{"formula": "ordered TaGe0.5Si1.5", "sg": "C2", "xc": "MACE-MPA-0 (machine-learned potential)", "min. optical phonon freq. at Γ (imag. as negative) [cm⁻¹]": 119.5}
{"formula": "η-AuSn4", "sg": "Ccce", "xc": "r²SCAN+SOC", "D(E) averaged from about 0.4 eV below to about 0.4 eV above EF [states/eV per atom]": 0.403}
{"formula": "KTlSr2Br6", "sg": "R3", "xc": "r2SCAN", "remark": "without LO-TO splitting", "top zone-centre optical mode [cm⁻¹]": 148}
{"formula": "Na2TaBiO6", "sg": "Fm-3m", "xc": "r2SCAN", "formation energy [eV/atom]": -2.02}
{"formula": "ZrVAu", "sg": "P4/nmm", "case": "pressure: 2.5 GPa", "xc": "PBEsol", "min. optical phonon freq. at Γ (imag. as negative) [cm⁻¹]": 69.14}
{"formula": "Sn3GeSe4", "sg": "Pm", "xc": "DD-RSH-CAM", "calculated E_gap [eV]": 0.93}
{"formula": "Ba3ZrSn2O9", "sg": "P-3m1", "xc": "PBEsol", "C33 [GPa]": 277.1, "C44 [GPa]": 99.09, "isotropic Poisson ratio (VRH)": 0.246, "polycrystalline longitudinal sound velocity [km s⁻¹]": 6.412, "polycrystalline shear wave velocity [km s⁻¹]": 3.723, "Debye temperature derived from elastic moduli [K]": 508.0}
{"formula": "VSiGe", "sg": "P3212", "xc": "r2SCAN", "D(E) averaged from about 0.4 eV below to about 0.4 eV above EF [states/eV per atom]": 0.463, "ω_max(Γ) of the simulation cell [cm⁻¹]": 361.7, "excess enthalpy over a mechanical mixture of P6222 VGe2 and P6222 VSi2 [meV per atom]": 36.18}